[DFT (PBEsol)] Hf5Au3 (P4/mmm): ρ_calc = 15.73 g cm⁻³, ⟨dNN⟩ = 2.923 Å, lattice parameter a = 3.208 Å, c-axis length = 15.22 Å, mean radius of the first coordination shell around the hafnium site = 3.119 Å